At the PBEsol level, a 2-atom Rh cluster on TiN(111), with a full layer of O in the places of the next N, and H on one O in three (minimum-energy configuration found, non-reacted with the surface) (remark: the same calculation in r2SCAN+rVV10 missed its lab check; rests on an intact structure that is metastable against reacting with the surface; an idealized termination) shows a binding energy per atom against isolated adatoms (positive if bound) of 0.39 eV, an energy to detach one atom as an isolated adatom of 0.78 eV, an energy per atom relative to the bulk metal of 3.78 eV and a binding energy per atom against free atoms (positive if bound) of 2.90 eV. According to PBEsol, a 3-atom Ta cluster on Si(111), with one H on each top Si atom (lowest form found, including any reaction with the surface) (remark: the same calculation in r2SCAN+rVV10 missed its lab check; it reacts with the surface, and a lower structure may well be missing) has a binding energy per atom against isolated adatoms (positive if bound) of 1.32 eV, an energy per atom relative to the bulk metal of 1.87 eV and a binding energy per atom against free atoms (positive if bound) of 7.06 eV.